DFT results

Q: What does r2SCAN meta-GGA give for Ti3Al (I4/mmm)?
A: The mean atoms-in-molecules (AIM) charge on Ti is 0.42 e and the mean atoms-in-molecules (AIM) charge on Al is -1.25 e.

Task: estimate the r2SCAN+rVV10 result for the Ba-Au-Bi compound Ba2Au3Bi5 (No. 72).
Answer: mean atoms-in-molecules (AIM) charge on Ba 1.33 e, mean atoms-in-molecules (AIM) charge on Au -0.81 e and mean atoms-in-molecules (AIM) charge on Bi -0.05 e